First-principles data

crystal; system; functional; remark; result
α-cristobalite SiO2(101) with a single-silanol surface concentration of 4.9 × 10¹⁴ cm⁻²; "reaction O-Zr(NEtMe)3* + NH2 → O-Zr(NEtMe)2(NMeCHMe)* + NH3 (hydrogen abstraction by a radical; following O-H* + Zr(NEtMe)4 → O-Zr(NEtMe)3* + HNEtMe; the grafted Zr is bonded to one O and one OH of the surface), cell area 1.63 nm²"; r2SCAN+rVV10; no other adsorption site was searched; zero-point correction to the adsorption energy before reaction 0.05 eV
Br-covered Si(111); reaction H(g) + Br* → HBr(g) (abstraction by a radical) at a surface Si atom, 1.15 nm² supercell; r2SCAN+rVV10; its electronic state is in doubt; zero-point correction to the adsorption energy before reaction 0.13 eV
otherwise H-passivated 3C-SiC(001)-2×1; reaction Si2H6(g) → SiH3* + SiH3* (dissociative adsorption) at the two atoms of one dimer (bare Si and bare Si), 1.52 nm² supercell; r2SCAN+rVV10; -; "zero-point correction to the adsorption energy before reaction 0.06 eV; zero-point correction to the reaction energy (from the separated reactants to the product) 0.11 eV"